Computed values

With DFT-r2SCAN, we obtain for Y5As4Te (No. 71) (on the lattice of Sc5As4Te) an electronic DOS in a window of about ±0.2 eV centered on the Fermi energy of 0.153 states/eV per atom.